RPBE-D3(0) on r²SCAN+rVV10 geometries gives one O2 molecule on free-standing single-layer 1H-MoS2 with two S atoms removed, one from each face, from the closest possible pair of sites (remark: r2SCAN+rVV10 missed its lab check on the few such cases measured; one such state, which may not be the lowest) a reaction energy for dissociative chemisorption from the gas phase of -7.69 eV.